HSE06-D3(BJ)//r²SCAN+rVV10 run on GaF3(01-12) with an extra GaF3 formula unit, reaction Ga(C2H5)* + 2 F* → GaF2(C2H5)(g) at the added Ga atom (originally bonded to 6 F), 2.01 nm² cell (remark: not checked against measurements) finished: E_des(etch product) = 2.56 eV
HSE06 run on beta-gallium(III) oxide [C2/m], Ti–Zn complex (TiGa–ZnGa), charge +1, spin 1/2, on the Ga site with 4 O at a mean 1.84 Å and the Ga site with 6 O at a mean 2.00 Å, about C1 symmetry, nucleus: O with 2 Ga at 1.91 to 2.04 Å and 1 Zn at 1.99 Å, with the most spin finished: isotropic hyperfine interaction with the oxygen-17 nucleus = -68.1 MHz, anisotropic ¹⁷O hyperfine coupling constant b (A∥ = a + 2b) = -113 MHz, ¹⁷O quadrupole coupling constant = -9.91 MHz, nuclear quadrupole coupling asymmetry η = 0.30, local spin population from Voronoi analysis = 0.727 electrons, net s-electron spin within the atom's projector augmented-wave sphere = 0.014 electrons
CCSD(T)//ωB97X-D3(BJ) run on gas-phase proton-transfer reaction MoCl5 + HBr → MoBrCl4 + HCl (remark: the same calculation in ωB97M-V missed its lab check on transition metals' reaction enthalpies) finished: ΔH of reaction at 298 K = -10.7 kJ mol⁻¹
r²SCAN + transition-state theory with a kT/h prefactor run on native O atom near the interface of SiO2 on Si(110), 1.0 Å into the amorphous SiO2 from interface 2, total charge +1, reaction: H in a bond of the channel → H on the interface's O (remark: one path at one site in one model; not checked against measurements) finished: log₁₀ of the forward reaction rate (s⁻¹) including zero-point energy at 125 °C = -5.8, log₁₀ of the forward reaction rate (s⁻¹) including zero-point energy at 400 °C = 2.1, decadic logarithm of the ZPVE-corrected rate constant of the reverse reaction in s⁻¹ at 125 °C = -4.7, decadic logarithm of the ZPVE-corrected rate constant of the reverse reaction in s⁻¹ at 400 °C = 2.7
HSE06 run on silicon-I, Bi–Pt complex (BiSi–PtSi), in its lowest form at each charge (remark: the spin is unsure) finished: lowest eigenvalue of the elastic dipole tensor in charge state 0 (positive for lattice expansion) = 0.6 eV, intermediate eigenvalue of the elastic dipole tensor in charge state 0 (positive for lattice expansion) = 7.8 eV, elastic dipole tensor, max. principal value (q = 0, > 0 for expansion) = 17.0 eV
RPBE on r²SCAN geometries run on S/Ru(0001) at a coverage of 1.3 atoms/nm², recoil ejection of S from the surface, kick along the outward normal to the S atom, which has 3 S-Ru bonds to the surface and is outermost, 0.76 nm² cell at 0 K (remark: the same calculation in r2SCAN missed its lab check on differences between elements' cohesive energies) finished: single-point removal energy of neutral S with no geometry optimization = 5.46 eV
HSE06-D3(BJ)//r²SCAN+rVV10 run on amorphous SiO2 with 4.1 OH per nm², reaction (O)2BCl* + H2O → (O)2B(OH)* + HCl (co-reactant's ligand exchange; following O-H* + BCl3 → O-BCl2* + HCl and then O-H* + O-BCl2* → (O)2BCl* + HCl; the grafted B is bonded to two O of the surface), 1.45 nm² cell (remark: one patch of a glass that a learned potential made) finished: computed pre-reaction bandgap of the thin slab with surface states included = 7.32 eV, highest occupied level of the slab relative to the vacuum level before the reaction = -9.26 eV, vacuum-aligned lowest empty level of the slab before the surface reaction = -1.94 eV, computed thin-slab band gap including surface states at the transition state = 6.32 eV, computed band gap of the thin slab after the reaction step (surface states included, any gas-phase product removed) = 7.48 eV, slab HOMO energy vs. vacuum after reaction (any gas-phase product removed) = -8.94 eV
r²SCAN+rVV10 run on hydroxyl-covered monoclinic ZrO2(001) with 7.5 bridged OH groups per nm², band of the symmetric Si-C stretch of CH3 bonded to Si (one mode per cell) at the reacting site after the step O-H* + SiMe3(NMe2) → O-SiMe3* + HNMe2, 1.1 nm² cell (remark: the product may have lower forms) finished: mean length of the bonds involved in the stretch = 1.869 Å, Cartesian IFC between the bonded atoms in the bond direction = 14.6 eV/Å²
LAK on r²SCAN geometries run on amorphous In-Ga oxide (In:Ga = 1:2), O atom (bonded to 1 In and 2 Ga; 2.48 Å from the defect) at an O vacancy holding one H (charge +1; as H on metal; the missing O was bonded to 1 In and 3 Ga; nearest metals Ga at 1.9 Å, Ga at 1.9 Å, Ga at 2.2 Å, In at 2.3 Å and Ga at 3.4 Å) (remark: such values missed their lab check; a learned potential made the glass) finished: nuclear quadrupole coupling constant C_Q of ¹⁷O = 5.23 MHz
PBEsol with a finer k-mesh on r²SCAN+rVV10 geometries run on a shorted capacitor of polar (Pca21) Hf0.5Zr0.5O2 (111) between Rh(111) electrodes, 6 cation planes thick, ordered alloy, fcc Rh strained to fit the film, abrupt single-domain model, polarization counted from cubic fluorite, with 1/2 O added and 1/2 H added for each outermost cation at its top interface, polarized toward the top interface (remark: the same calculation in HSE06 missed its lab check) finished: φBn at the interface where P points from the electrode into the film = 1.85 eV, φBn at the interface where P points from the film into the electrode = 2.21 eV, Schottky barrier for holes ΦBp (P away from the contact) = 2.17 eV, φBp at the interface where P points from the film into the electrode = 1.81 eV
harmonic transition-state theory on rev-vdW-DF2 run on the reaction Ni(EtCp)2* → Ni(cyclo[C(CHCH3)CHCHCHCH])(EtCp)* + H* on Ni/Si-terminated NiSi(111) precovered with 7.8 Ni per nm², 1.54 nm² cell (remark: this method missed its lab check on clean surfaces' barriers; an adsorbate's ring lies on the surface, and has nearly left its metal; may be too fast, as any rise to the separated fragments isn't counted) finished: log₁₀ of the forward rate constant kf (s⁻¹) at 200 °C = 5.4, log₁₀ of the forward rate constant kf (s⁻¹) at 300 °C = 6.8, log₁₀ of the forward rate constant kf (s⁻¹) at 400 °C = 7.8
PBEsol ΔSCF on r²SCAN+rVV10 geometries run on bare amorphous Al2O3, surface Al atom (bonded to 3 O, and to Cl of the adsorbate; 0.1 Å below the adsorbate-free surface's top heavy atom) beside reacted SiMe3Cl (split into C3H9Si (on O) and Cl (on Al)), coverage 0.90 per nm² (remark: its lab check passed, but had no case like this; one small patch, and a learned potential made the glass; its calibration, in a metal, may not carry over; other products may be lower) finished: binding energy Eb of the aluminum 2p3/2 level with respect to the vacuum level of the surface without adsorbates (calibrated to one measured line) = 79.82 eV
DD-RSH-CAM run on ordered AlSb0.125As0.875 [F-43m], F substitutional on Sb (FSb), an ordered alloy (remark: a further charge may be stable) finished: max. stable charge state q = 2 e, minimum stable charge q_min = 0.00 e
DD-PBE0 on HSE06 geometries run on C [Fd-3m], Ag on C's site, charge -1, spin 1, about C3v symmetry, nucleus: C with 4 C at 1.47 to 1.56 Å, 2.64 Å from the atom with the most spin, mean of 3 alike finished: ¹³C isotropic hyperfine parameter a_iso = -7.98 MHz, anisotropic ¹³C HFC A_aniso (A∥ = A_iso + 2A_aniso) = 0.41 MHz, local spin population from Voronoi analysis = -0.005 electrons
HSE06 run on rhombohedral aluminium fluoride, Al-site Bi (remark: the carriers may be the host's own; a charge may not be stable) finished: max. stable charge state q = 2 e
PBEsol run on titanium disilicide (TiSi2) [Fddd], randomly placed Pt atoms on Ti sites, 2.9 per 100 lattice sites, or 9% of the Ti sites finished: typical Pt–Pt nearest-neighbor distance = 4.46 Å, typical separation of Pt from its nearest Ti neighbour = 3.12 Å, typical separation of Pt from its nearest Si neighbour = 2.52 Å, typical Ti–Ti nearest-neighbor distance = 3.16 Å, typical separation of Ti from its nearest Si neighbour = 2.53 Å, typical Si–Si nearest-neighbor distance = 2.50 Å